First-principles data

## potassium silver cadmium bromide (K2AgCdBr6) (P2_1/c)
r²SCAN+rVV10 results
average K Bader charge: 0.86 e
average Ag Bader charge: 0.68 e
average Cd Bader charge: 1.06 e
average Br Bader charge: -0.57 e

## intermetallic Y2V2Fe15 (R-3m)
r²SCAN results
on-site magnetic moment m_Y: -0.36 μB
on-site magnetic moment m_V: -1.85 μB

## intermetallic CsNaBi (P-1)
r²SCAN+rVV10 results
effective mass of electrons: 0.23 m0

## C8H11N3O3S (P-1)
HSE06 results
calculated smallest direct gap: 4.76 eV
calculated electronic band gap Eg with SOC included: 4.72 eV

## intermetallic Ni5Pt6Ga (Cmmm)
r²SCAN results
volume magnetization μ0M: 0.45 T
spin polarisation P(EF): -62 %

## Sc6Ge2SbS3 (C2/m)
r²SCAN results
second-order elastic constant C11: 177 GPa
second-order elastic constant C12: 40.0 GPa
second-order elastic constant C13: 33.3 GPa
second-order elastic constant C22: 147 GPa
second-order elastic constant C23: 62.5 GPa
second-order elastic constant C33: 155 GPa

## RbLi2PuBr6 (R3)
r²SCAN+rVV10 shifted to the HSE06 gap results
RI (long-wavelength limit): 1.74
high-frequency dielectric constant ε∞: 3.03
refractive index at 589 nm: 1.77
double refraction at long wavelengths: 0.011
birefringence value (Δn) at λ = 589 nm: 0.011
Abbe number: 42

## Ho3(SeO3)4F (P6_3mc)
r²SCAN results
second-order elastic constant C11: 105 GPa
second-order elastic constant C12: 38.5 GPa
second-order elastic constant C13: 32.2 GPa
second-order elastic constant C33: 111 GPa
second-order elastic constant C44: 32.7 GPa

## Ba2GaAsN (P2_1/m)
r²SCAN+rVV10 results
Ba 5d contribution to N(EF) in states per eV per Ba atom: 0.48
Ga 4s contribution to N(EF) in states per eV per Ga atom: 0.071
Ga 4p contribution to N(EF) in states per eV per Ga atom: 0.32
As 4s contribution to N(EF) in states per eV per As atom: 0.044
As 4p contribution to N(EF) in states per eV per As atom: 0.22
N 2p contribution to N(EF) in states per eV per N atom: 0.13

## C18H20N2 (P2_1/c)
r²SCAN+rVV10 results
calculated smallest direct gap: 3.47 eV

## nickel cobalt selenide (Ni3CoSe8) (C2/m)
r²SCAN+rVV10 results
avg. Bader vol. (Ni): 10.4 Å3
avg. Bader vol. (Co): 10.1 Å3
avg. Bader vol. (Se): 21.9 Å3

## Sr2N2Br (C2/c)
r²SCAN shifted to the HSE06 gap results
refractive index at 589 nm for light polarized along b: 1.97
index of refraction at 589 nm for light polarized 6° from the c-axis: 1.88
n(589 nm) nearly ⊥ bc: 2.21

## indium tin selenide (In2SnSe4) (C2/m)
r²SCAN+rVV10 results
average In Bader charge: 1.22 e
average Sn Bader charge: 1.00 e
average Se Bader charge: -0.86 e

## Sc3Sn (Pm-3m)
r²SCAN results
Vzz(Sc): -3.23 ×10²¹ V/m²
scandium electric field gradient (EFG) asymmetry parameter: 0.00
unsigned quadrupole coupling constant (QCC) of Sc: 17.2 MHz
maximum scandium nuclear quadrupole resonance (NQR) frequency: 3.69 MHz
Vzz(Sn): 0.00 ×10²¹ V/m²

## AgSn(SO4)2 (R-3)
r²SCAN shifted to the HSE06 gap results
calculated energy difference ΔE (absorption onset minus band gap): 0.25 eV
lowest photon energy with direct absorption coefficient α_dir ≥ 10 μm⁻¹: 1.38 eV
α_direct at λ = 589 nm: 0.00 per μm
limiting efficiency of a 0.5-micrometre-thick solar cell based on the direct absorption spectrum: 4.1 %

## intermetallic MgNiIrAl (F-43m)
r²SCAN results
remark: metallic, and in good metals electrons carry most of the heat
B/G ratio: 2.16
longitudinal sound velocity: 5.18 km/s
transverse wave speed cT: 2.77 km/s
average speed of sound: 3.10 km/s
θD: 389 K
theoretical minimum κL: 1.1 W/m·K